| formula | symmetry | case | method | configurational energy relative to the ordered P1 structure containing 40% unlike pairs [meV/atom] |
|---|---|---|---|---|
| RuCo3NiAg3 | No. 1 | ordered P1 structure with 43% unlike-atom pairs | MACE-MPA-0 (machine-learned potential) | -1.640 |